Simulation summary

| Formula | Space group | Case | Method | Remark | Energy of formation [eV] |
|---|---|---|---|---|---|
| CaY3Si8 | P-4m2 | neutral Y vacancy (site 1 of 2), 24-atom cell, from the pure elements | SevenNet-l3i5 (machine-learned potential) | doubtful: it relaxed to a cell whose proportions differ from the given one's by over 8% | 3.0 |
| Zr2Ru3In | P4/mmm | neutral C interstitial, 24-atom cell, from the pure elements | r2SCAN | - | 0.8 |
| In₈As₇Sb | I4̄2m | neutral antisite Sb on the As sublattice (site 2 of 3), pure-element reservoirs, 32-atom supercell | MACE-MPA-0 (machine-learned potential) | - | 0.4 |
| Mg₂Pd₃As₂ | C2/m | neutral antisite As on the Mg sublattice, pure-element reservoirs, 28-atom supercell | r2SCAN | - | 1.5 |
| Sr₃Zn₁₁ | C2/m | neutral O interstitial, supercell size: 28 atoms, chemical potential limit: Sr-rich | vdW-DF2 | doubtful: it includes the strain energy of another functional's geometry | -3.4 |
| MgPbSe₂ | P1̄ | neutral Se vacancy defect (next to 3 Mg and 3 Pb), pure-element reservoirs, 32-atom supercell | SevenNet-0 (machine-learned potential) | - | 1.5 |
| TaNb3W3Mo | R3m | neutral Nb vacancy (next to 3 Mo, 6 Nb, 1 Ta and 4 W), 32-atom cell, from the pure elements | MS-B86bl | doubtful: it includes the strain energy of another functional's geometry | 4.0 |
| SrNb₅O₈ | P4/m | neutral B interstitial, pure-element reservoirs, 28-atom supercell | PBEsol | - | 0.2 |
| Ti₄Pt₃ | R3̄ | neutral H interstitial, supercell size: 28 atoms, chemical potential limit: Ti-rich | PBEsol | - | -0.1 |
| YNb₂Pd₉ | I4/mmm | neutral Pd vacancy defect (site 3 of 4), pure-element reservoirs, 24-atom supercell | r2SCAN+D3(BJ)-ATM | - | 2.0 |
| Zr₂TiNb₃N₆ | P3m1 | neutral Zr vacancy defect (site 1 of 2), pure-element reservoirs, 48-atom supercell | SevenNet-0 (machine-learned potential) | - | 3.0 |
| Hf2Ta3Mo3C8 | P1 | neutral Mo vacancy (site 1 of 3), 32-atom cell, from the pure elements | HSE06 | doubtful: it includes the strain energy of another functional's geometry | 3.3 |
| TiMoSeTe₃ | P3m1 | neutral Ti vacancy defect (site 2 of 2), pure-element reservoirs, 36-atom supercell | MACE-MPA-0 (machine-learned potential) | doubtful: it includes the strain energy of another functional's geometry | 3.0 |
| PbCd₃SeTe₃ | Pmm2 | neutral Pb vacancy defect, pure-element reservoirs, 32-atom supercell | r2SCAN+SOC | doubtful: it includes the strain energy of another functional's geometry | 1.6 |
| HfFePtAl | F4̄3m | neutral Hf vacancy defect, pure-element reservoirs, 32-atom supercell | HSE06 | doubtful: it includes the strain energy of another functional's geometry | -0.1 |
| TiGeO₄ | Pmc2₁ | neutral Ti vacancy defect, pure-element reservoirs, 24-atom supercell | PBEsol | doubtful | 13.2 |